Computed values

harmonic transition-state theory on rev-vdW-DF2 gives the dissociation step *Si(CH₃)₃ → *Si(CH₃)₂ + *CH₃ on the (111) facet of Ir (remark: this method missed its lab check on barriers) a log10 k_fwd (s⁻¹) at 200 °C of 9.9, a log10 k_fwd (s⁻¹) at 300 °C of 10.4, a log10 k_fwd (s⁻¹) at 400 °C of 10.7 and a base-10 logarithm of the per-site reverse rate constant in s⁻¹ at 300 °C and unit coverages of 5.0.
harmonic transition-state theory on r²SCAN+rVV10//rev-vdW-DF2 predicts that the reaction N(CH3)2* → CH3NCH2* + H* on Si-terminated tetragonal WSi2(112) (remark: the same calculation in rev-vdW-DF2 missed its lab check on barriers) has a log10 k_fwd (s⁻¹) at 200 °C of 0.9, a log10 k_fwd (s⁻¹) at 300 °C of 2.9 and a log10 k_fwd (s⁻¹) at 400 °C of 4.3.
harmonic transition-state theory on r²SCAN+rVV10//rev-vdW-DF2 predicts that CH₃CHCH₂* -> CH₂CHCH₂* + H* on δ-Ni₂Si(100) with Ni termination, in the b < a < c setting (remark: the same calculation in rev-vdW-DF2 missed its lab check on barriers) has a log10 k_fwd (s⁻¹) at 200 °C of 7.0, a log10 k_fwd (s⁻¹) at 300 °C of 8.0, a log10 k_fwd (s⁻¹) at 400 °C of 8.7, a base-10 logarithm of the per-site reverse rate constant in s⁻¹ at 300 °C and unit coverages of 9.0 and a log10 of the reactive uptake coefficient per gas-surface collision at T = 300 °C of 0.0.
harmonic transition-state theory on optB88-vdW//rev-vdW-DF2 predicts that SiBr₂CH₃(a) → CH₃(a) + SiBr₂(a) on the Si-terminated (111) surface of TiSi₂ with the C54 structure (remark: the same calculation in rev-vdW-DF2 missed its lab check on barriers) has a log10 k_fwd (s⁻¹) at 200 °C of 2.6, a log10 k_fwd (s⁻¹) at 300 °C of 4.4, a log10 k_fwd (s⁻¹) at 400 °C of 5.6 and a base-10 logarithm of the per-site reverse rate constant in s⁻¹ at 300 °C and unit coverages of 7.7.
harmonic transition-state theory on rev-vdW-DF2 predicts that the elementary step CH₂NCH₂* → CH₂N* + CH₂* on HfN(100) with mixed Hf/N termination (remark: this method missed its lab check on barriers; the program warned about an electronic state) has a log10 k_fwd (s⁻¹) at 200 °C of 2.6, a log10 k_fwd (s⁻¹) at 300 °C of 4.4, a log10 k_fwd (s⁻¹) at 400 °C of 5.7 and a base-10 logarithm of the per-site reverse rate constant in s⁻¹ at 300 °C and unit coverages of 5.4.
harmonic transition-state theory on RPBE//rev-vdW-DF2 gives the reaction Rh(acac)(cod)* + O* → Rh(acac)* + cyclo[CH(O)CH2CH2CHCHCH2CH2CH]* on Rh(111) (acac: acetylacetonate, cod: 1,5-cyclooctadiene) (remark: the path may rise further; only an estimate, as no saddle converged) a log10 of the forward rate constant in site⁻¹ s⁻¹ at 200 °C and unit coverages of -13.9, a log10 of the forward rate constant in site⁻¹ s⁻¹ at 300 °C and unit coverages of -9.1, a log10 of the forward rate constant in site⁻¹ s⁻¹ at 400 °C and unit coverages of -5.7 and a base-10 logarithm of the per-site reverse rate constant in s⁻¹ at 300 °C and unit coverages of 1.3.
harmonic transition-state theory on rev-vdW-DF2 predicts that the surface reaction cyclo[C(CHCH₃)CHCHCHCHCH](ads) → cyclo[C(CHCH₂)CHCHCHCHCH](ads) + H(ads) on Mo(111) (remark: this method missed its lab check on barriers) has a log10 k_fwd (s⁻¹) at 200 °C of 10.6, a log10 k_fwd (s⁻¹) at 300 °C of 11.1, a log10 k_fwd (s⁻¹) at 400 °C of 11.4 and a base-10 logarithm of the per-site reverse rate constant in s⁻¹ at 300 °C and unit coverages of 6.1.
harmonic transition-state theory on optB88-vdW//rev-vdW-DF2 gives the reaction Ru(acac)2(CO)2* → Ru(acac)2(CO)* + CO* on Al-terminated RuAl(100) (acac: acetylacetonate) (remark: the same calculation in rev-vdW-DF2 missed its lab check on barriers; the barrier may be far too high, as the path may not begin at the reactant's lowest pose) a log10 k_fwd (s⁻¹) at 200 °C of -4.7, a log10 k_fwd (s⁻¹) at 300 °C of -1.4, a log10 k_fwd (s⁻¹) at 400 °C of 0.9, a base-10 logarithm of the per-site reverse rate constant in s⁻¹ at 300 °C and unit coverages of -13.2 and a log10 of the reactive uptake coefficient per gas-surface collision at T = 300 °C of 0.0.